{"compound": "Th₄C₃N", "space_group": "Pm3̄m", "method": "PBEsol with the coupling to phonons", "Sommerfeld coefficient γ [mJ/(mol K²)]": 15.47}